| Compound | Case | Theory | Remark | Stable charge across the gap of In0.5Ga0.5As [e] |
|---|---|---|---|---|
| oxygen vacancy (V_O) in the vicinity of the Al$_2$O$_3$/In$_{0.5}$Ga$_{0.5}$As(110) interface | 0.3 Å into the amorphous Al2O3 from interface 1, the upper (110) face of In0.5Ga0.5As against Al2O3, at a site bonded to 2 Al + 1 Ga | TASK | one site in one model; shallow levels aren't counted; includes a wider rearrangement of the stack | 0.00 |